Crystal & Space group & System & Theory & Remark & Result \\
\hline
Pb8Se3Te2S3 & P2/m & - & PBEsol & - & formation energy per atom -0.5 eV atom⁻¹ \\
BaCa$_2$Mg$_2$Sn$_2$ & No. 166 & (10$\bar{1}$1) surface plane, 13.0 Å film & mBEEF & doubtful: it includes the strain energy of another functional's geometry & γ$_{surf}$ 0.7 J/m2 \\